First-principles data

| Crystal | Symmetry | Case | Functional | Result |
|---|---|---|---|---|
| Ni4Pt5(001) surface | C2/m, #12 | 7.6 Å thick layer | r2SCAN | work function 4.77 eV |
| C2Ti3Zn | P63/mmc, #194 | neutral Ti vacancy (6-fold site), pure-element reservoirs, 48-atom supercell | r²SCAN+D3(BJ)-ATM | formation energy E_f 7.87 eV |
| B2CaLaNi6Pt2 | P6/mmm, #191 | neutral La on the Pt site, 36 atoms per supercell | HSE06 | density of states within about 0.4 eV of the Fermi energy 0.292 states/eV per atom |
| Ba10Bi4O3 | I4/mmm, #139 | Pb substituting for Bi (9-fold site), on 1 of 8 sublattice sites | r2SCAN | energy of substitution 0.63 eV |